When Ca2In2O5 (space group Ima2) (-1% biaxial strain in the (001) plane) is calculated with r2SCAN, the conduction-band effective mass is 0.35 m_0.
When bismuth lead tin oxide (Bi2PbSnO6) (space group R-3, rhombohedral) is calculated with LDA, the conduction-band effective mass is 0.73 m_0.